First-principles data

ordered Sn0.375Ge0.625S [No. 8], Cm ordered phase, 12% dissimilar pairs; DFT-r2SCAN (remark: doubtful: it includes the strain energy of another functional's geometry); energy relative to the Cm order with 25% unlike pairs: -2.685 meV/atom
Hg1 Se1 Te4 Zn4 [No. 8], external pressure of 4.5 GPa; DFT-PBEsol; mean electron mass: 0.07 m_e
Br6 Hf1 Li2 [No. 162]; r2SCAN+D3(BJ); hole mass (harmonic mean over directions): 1.049 m_e; shear modulus (Hill average): 9.52 GPa; Young's modulus (Hill average): 23.85 GPa; elastic constant C11: 45.11 GPa; elastic constant C12: 12.09 GPa
Bi1 Ga1 Ge1 Se1 [No. 156]; rev-vdW-DF2 (remark: without LO-TO splitting); top optical phonon: 265 cm-1